Computed values

Q: What does DFT-PBEsol give for In2AlAs3 (Cm)?
A: The bulk modulus B is 60 GPa.

Q: What does DFT-PBEsol give for TaNbV2C3 (R3m)?
A: The bulk modulus B is 264 GPa.

Task: estimate the DFT-r2SCAN result for Ag3Cu (P4/mmm).
Answer: bulk modulus B 113 GPa

Task: estimate the DFT-PBEsol result for TiTaSb (I4/mmm).
Answer: bulk modulus B 139 GPa

Q: What does DFT-HSE06 give for AlNbMo4 (P-3m1)?
A: The bulk modulus B is 228 GPa.

Task: estimate the DFT-PBEsol result for Y2TeS (R3m).
Answer: bulk modulus B 83 GPa

Q: What does rev-vdW-DF2 give for CuNCO (P2_1/m)?
A: The bulk modulus B is 14 GPa.

Q: What does DFT-PBEsol give for Lu2ScSn3O6 (C2/m)?
A: The bulk modulus B is 118 GPa.

Task: estimate the DFT-PBEsol result for Ba2AuCu (Amm2).
Answer: bulk modulus B 27 GPa

Q: What does Stillinger-Weber (force field) give for Zn4SSe2Te (Cm)?
A: The bulk modulus B is 79 GPa.

Q: What does DFT-PBEsol give for inverse perovskite Rb3AuO?
A: The bulk modulus B is 18 GPa.

Q: What does DFT-PBEsol give for Cu2InBTe2Se2 (P1)?
A: The bulk modulus B is 69 GPa.

Q: What does DFT-HSE06 give for TaNiCu2 (P4mm)?
A: The bulk modulus B is 164 GPa.

Task: estimate the DFT-PBEsol result for CoPdGe2Si2 (R-3m).
Answer: bulk modulus B 141 GPa

Q: What does PET-OMAD-S (machine-learned potential) give for Be2TeO (Cm)?
A: The bulk modulus B is 53 GPa.

Task: estimate the PET-MAD-S 1.6 (machine-learned potential) result for Nb3C2P (P6_3/mmc).
Answer: bulk modulus B 220 GPa